PET-OMat-S (machine-learned potential) gives SrAg5 [F-43m, No. 216] (at 0.5 GPa) (remark: without LO-TO splitting) a highest phonon wavenumber at q = 0 (without LO–TO splitting) of 206 cm^-1.